Calculated properties

Crystal  Space group  System  Theory  Remark  Result
Ca1 Cr7 O12  Im-3, no. 204  -  PBEsol  -  density 5.109 g/cm³; mean distance to the nearest neighbour 1.959 Å; lattice constant a 7.290 Å; mean distance from the Cr site to its first shell of neighbours 1.932 Å
C22H18O2  P-1  at 1 GPa  PBEsol+D3(BJ)  doubtful  mean electron mass 8.12 m_e
Cr1 Ir2 Zn1  P4/mmm, no. 123  -  SOGGA  without LO-TO splitting  top optical phonon 303 cm-1
Hf4ZrS9Te  P3m1  -  rev-vdW-DF2  -  energy of formation -1.63 eV/atom